crystal & symmetry & system & theory & remark & result \\
\hline
(2×2)-O_hcp/Ru(0001) at θ_O = 0.25 & - & F atom (bonded to Ru of the surface; one of 2 alike) of reacted XeF2 (split into Xe (on Ru) and 2 × F (on Ru)), θ = 0.99 nm⁻² & r²SCAN+rVV10 & other products may be lower & F(adsorbate)-Ru(surface) bond distance 1.92 angstrom; z − z(top heavy atom of the adsorbate-free surface) 0.7 angstrom \\
bare NiSi(010) surface, indexed in Pnma with b as the shortest axis & - & HfCl4 adsorbed on a full inhibitor layer of butanethiol (bound by BuSH → C4H9S* + H*; 4.4 per nm²), 1.13 nm² slab cell, gas phase at 10 Pa & transition-state theory on r²SCAN+rVV10 & not checked against measurements; the slab has a lower form; with estimated vibrations & log10 of the equilibrium fractional coverage of the molecular (non-dissociated) precursor state at 250 °C, ignoring its reactions -7.5 \\
α-Al2O3 & - & N–H defect pair (N_O–H_i), charge +1, spin 1/2, about C1 symmetry, nucleus: Al with 5 O at 1.78 to 1.99 Å and 1 N at 2.22 Å, 2.22 Å from the atom with the most spin & r²SCAN on HSE06 geometries & the isotropic part lacks core polarization & ²⁷Al Fermi contact coupling A_iso -15.7 MHz; axial hyperfine coupling constant b of ²⁷Al with A∥ = a + 2b 2.23 MHz \\
hydroxylated α-cristobalite SiO2(101) (single silanols, 4.9 OH/nm²) & - & surface O atom (bonded to Si, and to Si of the adsorbate; 0.1 Å above the adsorbate-free surface's top heavy atom) beside the adsorbed product of the step O-H* + SiMe3(OEt) → O-SiMe2(OEt)* + CH4, θ = 0.61 nm⁻² & HSE06 ΔSCF on r²SCAN+rVV10 geometries & its lab check passed, but had no case like this; the product may have lower forms & O 1s binding energy (referenced to the vacuum level of the adsorbate-free surface, calibrated to one measured line) 537.90 eV; O 1s BE shift from the substrate signal -0.05 eV \\
Mo & Im-3m, no. 229 & mixed 1/2⟨111⟩ dislocation (character angle 71°) with an S interstitial, dislocation with b = 1/2⟨111⟩ lying along ⟨111⟩ in the (110) slip plane, defect–image distance 8.1 Å along the line & PBEsol & - & distance between S and its closest neighboring atom in the bulk 2.14 angstrom; Löwdin partial charge of S in bulk material 0.30 e \\
amorphous Si3N4 surface with 4.3 F/nm² and 4.3 NH/nm² & - & etch step (*N)SiF3 + FNO(g) → *N(NO) + SiF4(g) (FNO breaking the last Si-N back bond; once the site has reacted with 2 HF), surface Si with pre-reaction bonds to F of 1.57, 1.58 and 1.58 Å and to N of 1.67 Å, of which the 1.67 Å one breaks, lateral cell area 1.16 nm² & r²SCAN+rVV10 & one patch of a glass that a learned potential made; one site of one small amorphous model; the surface is metastable, as it has a lower form & E_HOMO (slab, before reaction, vs. vacuum) -6.19 eV; vacuum-referenced lowest unoccupied eigenvalue of the slab prior to the step -1.97 eV \\
low-density a-InGaZnO4 model with ρ = 5.24 g·cm⁻³ & - & O atom (bonded to 2 Ga and 1 Zn; 3.05 Å from the defect) at an O vacancy (charge 0; the missing O was bonded to 1 In, 1 Ga and 1 Zn; nearest metals Zn at 1.7 Å, In at 1.7 Å, Ga at 2.8 Å, In at 3.1 Å and Ga at 3.3 Å) & LAK on r²SCAN geometries & such values missed their lab check; a learned potential made the glass & ¹⁷O quadrupole coupling C_Q (eQV_zz/h) 4.66 MHz \\
crystalline InGaZnO4 (R3m) at a substitutional Tl doping level of 1.4×10²¹/cm³ (Ga-site fraction 11.1%) & - & Ga and Zn ordered into separate layers, periodic impurities in the neutral charge state, lattice vectors from r2SCAN before doping, SOC off & TASK on r²SCAN geometries & the same calculation in HSE06 missed its lab check & calculated doping-induced band gap change between the host-like band edges -0.321 eV \\
gas-phase dissociative electron attachment e⁻ + AsCl2(NHMe) → AsCl2 + NHMe⁻ & - & - & CCSD(T)//ωB97X-D3(BJ) & not checked against measurements & thermodynamic threshold energy at 0 K 2.40 eV \\
amorphous oxide with a metal composition of In:Ga:Zn = 4:2:3 & - & In atom (bonded to 6 O; 2.76 Å from the defect) at interstitial H (charge -1; as a hydroxyl; nearest metals Zn at 2.4 Å, Zn at 2.6 Å, Ga at 2.7 Å, In at 2.8 Å and In at 2.8 Å) & r2SCAN & not checked against measurements; a learned potential made the glass; metals trap two of the electrons, and in HSE06 such forms are almost never as stable as charge +1; without the cell's charged background, about 0.2 eV higher per unit of positive charge; with the core hole its sign may differ & In 1s BE shift (initial state only) vs. mean In BE of the defect-free film -0.05 eV; initial-state indium 1s core-electron binding energy minus that of the same atom without the defect -0.06 eV \\
silicon (001) (clean, 2x1 reconstruction) & - & band of the Si-Si stretch of SiH2 bonded to two Si (mixed with the motion of the slab's own bonds; the lower in wavenumber of 2 such; one mode per cell) at the reacting site after the step SiH2(g) → SiH2* (at the two atoms of one dimer (bare Si and bare Si)), cell area 2.4 nm² & rev-vdW-DF2 & the product may have lower forms & average length of the stretching bonds 2.337 angstrom \\
CHCOH/Rh(111) & - & - & optB88-vdW//rev-vdW-DF2 & the same calculation in rev-vdW-DF2 missed its lab check on binding energies & free energy of adsorption with harmonic vibrational contributions at 200 °C and 10 Pa -2.00 eV; free energy of adsorption with harmonic vibrational contributions at 300 °C and 10 Pa -1.72 eV; free energy of adsorption with harmonic vibrational contributions at 400 °C and 10 Pa -1.45 eV \\
transition state 2 for aqueous-phase rupture of the Si–N bond by F⁻ in a Si(CH3)(NH2)2-NHSiH3 cluster representing SiCN & - & 3 further explicit waters, etchant at 1 mol/L, associative path; at this point: H transfer & B3LYP-D4/C-PCM & - & Si–N_LG distance (LG: leaving group) 2.013 angstrom; imaginary-mode frequency νi (magnitude) 937 1/cm \\
AlCl* on Al-terminated RuAl(100) & - & - & rev-vdW-DF2 & this method missed its lab check on binding energies & free energy of adsorption with harmonic vibrational contributions at 200 °C and 10 Pa -0.30 eV; free energy of adsorption with harmonic vibrational contributions at 300 °C and 10 Pa -0.06 eV; free energy of adsorption with harmonic vibrational contributions at 400 °C and 10 Pa 0.16 eV \\
amorphous HfO2 with 6.7 OH groups/nm² & - & surface O atom (bonded to H and Hf, and to C of the adsorbate; donating an H bond to O; 0.4 Å below the adsorbate-free surface's top heavy atom) beside intact adsorbed MeCHO, θ = 0.84 nm⁻² & r²SCAN ΔSCF on r²SCAN+rVV10 geometries & its lab check passed, but had no case like this; one small patch, and a learned potential made the glass; a bond of the surface opens & O 1s binding energy (referenced to the vacuum level of the adsorbate-free surface, calibrated to one measured line) 537.50 eV; O 1s BE shift from the substrate signal 3.15 eV; initial-state part of BE(O 1s) − BE(substrate O 1s) 1.83 eV; O 1s core-level shift from the substrate line (final-state part only) 1.32 eV \\
bare TiN(100) substrate compared with an amorphous Si3N4 substrate exposing 4.3 NH2 and 4.3 NH sites per nm² & - & initial uptake of tricarbonyl(trimethylenemethane)ruthenium after the inhibitor butanal (100 Pa; a full layer wherever it stays), precursor partial pressure 10 Pa & transition-state theory on r²SCAN+rVV10 (no better than guessing on published processes) & this method missed its lab check on sticking probabilities; first steps on ideal surfaces, not a film's selectivity; one patch of a glass that a learned potential made; the limits are for a further step that takes 1 s or no time; the slab has a lower form; this approach missed its lab check on selectivity; uptake on TiN(100) is rough & lower-bound log₁₀ uptake-rate ratio, TiN(100)/Si3N4, at 150 °C -21.6; lower-bound log₁₀ uptake-rate ratio, TiN(100)/Si3N4, at 250 °C -19.1; lower-bound log₁₀ uptake-rate ratio, TiN(100)/Si3N4, at 350 °C -18.0; upper limit of the common logarithm of the ratio of the uptake rate on the (100) surface of TiN to that on Si3N4 at 150 °C -17.6; upper limit of the common logarithm of the ratio of the uptake rate on the (100) surface of TiN to that on Si3N4 at 250 °C -12.8; upper limit of the common logarithm of the ratio of the uptake rate on the (100) surface of TiN to that on Si3N4 at 350 °C -11.1 \\